First-principles data

cubic ZrB₁₂ (#225) | rev-vdW-DF2 (remark: not checked against measurements) | harmonic free energy of formation at 200 °C -0.242 eV/atom | harmonic free energy of formation at 300 °C -0.244 eV/atom | harmonic free energy of formation at 400 °C -0.245 eV/atom
tetragonal Mo₃P (#121) | r2SCAN+rVV10//rev-vdW-DF2 (remark: not checked against measurements) | harmonic free energy of formation at 200 °C (from solid Mo and black phosphorus) -0.373 eV/atom | harmonic free energy of formation at 300 °C (from solid Mo and black phosphorus) -0.374 eV/atom | harmonic free energy of formation at 400 °C (from solid Mo and black phosphorus) -0.374 eV/atom
ScZn12 (I4/mmm) | rev-vdW-DF2 (remark: not checked against measurements) | harmonic free energy of formation at 200 °C -0.124 eV/atom | harmonic free energy of formation at 300 °C -0.122 eV/atom | harmonic free energy of formation at 400 °C -0.120 eV/atom
CdCl2-type CoCl₂ (#166) | optB88-vdW//rev-vdW-DF2 (remark: not checked against measurements; open d shells are described poorly without a U) | harmonic free energy of formation at 200 °C (from solid Co and Cl2 gas at 1 bar) -0.554 eV/atom | harmonic free energy of formation at 300 °C (from solid Co and Cl2 gas at 1 bar) -0.505 eV/atom | harmonic free energy of formation at 400 °C (from solid Co and Cl2 gas at 1 bar) -0.457 eV/atom
delta-HfN | r2SCAN+rVV10//rev-vdW-DF2 (remark: not checked against measurements) | harmonic free energy of formation at 200 °C (from solid Hf and N2 gas at 1 bar) -1.744 eV/atom | harmonic free energy of formation at 300 °C (from solid Hf and N2 gas at 1 bar) -1.696 eV/atom | harmonic free energy of formation at 400 °C (from solid Hf and N2 gas at 1 bar) -1.650 eV/atom
Hf5Si4 (P41212) | optB88-vdW//rev-vdW-DF2 (remark: not checked against measurements) | harmonic free energy of formation at 200 °C -0.712 eV/atom | harmonic free energy of formation at 300 °C -0.709 eV/atom | harmonic free energy of formation at 400 °C -0.706 eV/atom
hexagonal NbB₂ | optB88-vdW//rev-vdW-DF2 (remark: not checked against measurements) | harmonic free energy of formation at 200 °C -0.679 eV/atom | harmonic free energy of formation at 300 °C -0.677 eV/atom | harmonic free energy of formation at 400 °C -0.676 eV/atom
orthorhombic Al₆Ru (#63) | rev-vdW-DF2 (remark: not checked against measurements; has imaginary modes) | harmonic free energy of formation at 200 °C -0.310 eV/atom | harmonic free energy of formation at 300 °C -0.308 eV/atom | harmonic free energy of formation at 400 °C -0.307 eV/atom
rhombohedral PtBr₃ (#148) | rev-vdW-DF2 (remark: not checked against measurements) | harmonic free energy of formation at 200 °C (from solid Pt and Br2 gas at 1 bar) -0.165 eV/atom | harmonic free energy of formation at 300 °C (from solid Pt and Br2 gas at 1 bar) -0.105 eV/atom | harmonic free energy of formation at 400 °C (from solid Pt and Br2 gas at 1 bar) -0.046 eV/atom
beta-Nb₂N | r2SCAN+rVV10//rev-vdW-DF2 (remark: not checked against measurements) | harmonic free energy of formation at 200 °C (from solid Nb and N2 gas at 1 bar) -0.928 eV/atom | harmonic free energy of formation at 300 °C (from solid Nb and N2 gas at 1 bar) -0.891 eV/atom | harmonic free energy of formation at 400 °C (from solid Nb and N2 gas at 1 bar) -0.856 eV/atom
AlI3 (P21/c) | optB88-vdW//rev-vdW-DF2 (remark: not checked against measurements) | harmonic free energy of formation at 200 °C (from solid Al and I2 gas at 1 bar) -0.761 eV/atom | harmonic free energy of formation at 300 °C (from solid Al and I2 gas at 1 bar) -0.707 eV/atom | harmonic free energy of formation at 400 °C (from solid Al and I2 gas at 1 bar) -0.654 eV/atom
hexagonal CuI (#186) | RPBE//rev-vdW-DF2 (remark: not checked against measurements) | harmonic free energy of formation at 200 °C (from solid Cu and I2 gas at 1 bar) 0.010 eV/atom | harmonic free energy of formation at 300 °C (from solid Cu and I2 gas at 1 bar) 0.041 eV/atom | harmonic free energy of formation at 400 °C (from solid Cu and I2 gas at 1 bar) 0.071 eV/atom
tetragonal Nb₃B₂ (#127) | r2SCAN+rVV10//rev-vdW-DF2 (remark: not checked against measurements) | harmonic free energy of formation at 200 °C -0.707 eV/atom | harmonic free energy of formation at 300 °C -0.702 eV/atom | harmonic free energy of formation at 400 °C -0.697 eV/atom
monoclinic Al₈Mo₃ (#12) | optB88-vdW//rev-vdW-DF2 (remark: not checked against measurements) | harmonic free energy of formation at 200 °C -0.298 eV/atom | harmonic free energy of formation at 300 °C -0.292 eV/atom | harmonic free energy of formation at 400 °C -0.286 eV/atom
rhombohedral ScBr₃ (#148) | RPBE//rev-vdW-DF2 (remark: not checked against measurements; has imaginary modes) | harmonic free energy of formation at 200 °C (from solid Sc and Br2 gas at 1 bar) -1.413 eV/atom | harmonic free energy of formation at 300 °C (from solid Sc and Br2 gas at 1 bar) -1.355 eV/atom | harmonic free energy of formation at 400 °C (from solid Sc and Br2 gas at 1 bar) -1.297 eV/atom
monoclinic HfF₄ (#15) | rev-vdW-DF2 (remark: not checked against measurements; has imaginary modes) | harmonic free energy of formation at 200 °C (from solid Hf and F2 gas at 1 bar) -3.507 eV/atom | harmonic free energy of formation at 300 °C (from solid Hf and F2 gas at 1 bar) -3.441 eV/atom | harmonic free energy of formation at 400 °C (from solid Hf and F2 gas at 1 bar) -3.376 eV/atom
orthorhombic Al₃Ni₅ (#65) | RPBE//rev-vdW-DF2 (remark: not checked against measurements) | harmonic free energy of formation at 200 °C -0.535 eV/atom | harmonic free energy of formation at 300 °C -0.533 eV/atom | harmonic free energy of formation at 400 °C -0.531 eV/atom
TaN (P-62m) | rev-vdW-DF2 (remark: not checked against measurements) | harmonic free energy of formation at 200 °C (from solid Ta and N2 gas at 1 bar) -1.065 eV/atom | harmonic free energy of formation at 300 °C (from solid Ta and N2 gas at 1 bar) -1.014 eV/atom | harmonic free energy of formation at 400 °C (from solid Ta and N2 gas at 1 bar) -0.963 eV/atom
tetragonal ZnP₂ (#92) | r2SCAN+rVV10//rev-vdW-DF2 (remark: not checked against measurements) | harmonic free energy of formation at 200 °C (from solid Zn and black phosphorus) -0.292 eV/atom | harmonic free energy of formation at 300 °C (from solid Zn and black phosphorus) -0.288 eV/atom | harmonic free energy of formation at 400 °C (from solid Zn and black phosphorus) -0.283 eV/atom
Magnéli phase Ti₄O₇ | rev-vdW-DF2 (remark: not checked against measurements; open d shells are described poorly without a U) | harmonic free energy of formation at 200 °C (from solid Ti and O2 gas at 1 bar) -2.866 eV/atom | harmonic free energy of formation at 300 °C (from solid Ti and O2 gas at 1 bar) -2.807 eV/atom | harmonic free energy of formation at 400 °C (from solid Ti and O2 gas at 1 bar) -2.749 eV/atom
tetragonal Mo₃B₂ (#127) | optB88-vdW//rev-vdW-DF2 (remark: not checked against measurements) | harmonic free energy of formation at 200 °C -0.360 eV/atom | harmonic free energy of formation at 300 °C -0.362 eV/atom | harmonic free energy of formation at 400 °C -0.364 eV/atom
tetragonal TaO₂ (#88) | RPBE//rev-vdW-DF2 (remark: not checked against measurements) | harmonic free energy of formation at 200 °C (from solid Ta and O2 gas at 1 bar) -2.080 eV/atom | harmonic free energy of formation at 300 °C (from solid Ta and O2 gas at 1 bar) -2.018 eV/atom | harmonic free energy of formation at 400 °C (from solid Ta and O2 gas at 1 bar) -1.957 eV/atom
3R-ZrCl₂ | optB88-vdW//rev-vdW-DF2 (remark: not checked against measurements) | harmonic free energy of formation at 200 °C (from solid Zr and Cl2 gas at 1 bar) -1.630 eV/atom | harmonic free energy of formation at 300 °C (from solid Zr and Cl2 gas at 1 bar) -1.569 eV/atom | harmonic free energy of formation at 400 °C (from solid Zr and Cl2 gas at 1 bar) -1.510 eV/atom
alpha-Zn₃P₂ (#137) | RPBE//rev-vdW-DF2 (remark: not checked against measurements) | harmonic free energy of formation at 200 °C (from solid Zn and black phosphorus) -0.245 eV/atom | harmonic free energy of formation at 300 °C (from solid Zn and black phosphorus) -0.248 eV/atom | harmonic free energy of formation at 400 °C (from solid Zn and black phosphorus) -0.250 eV/atom